r2SCAN gives RuIrO4 (110) (I4_1md) (8.9 Å film) a surface energy of 2.16 J/m2.